Sc$_2$Ru$_3$Co intermetallic (#166) (ε_[0001] = +1%, uniaxial) was studied in DFT (PBEsol), where its energy relative to the unstrained cell equals 1.082 meV/atom and its uniaxial stress, positive in tension equals 2.375 GPa.

TiAu6Sn (C2/m) was studied in DFT (r2SCAN), where its density of states within about 0.2 eV of the Fermi level equals 0.473 states/eV per atom.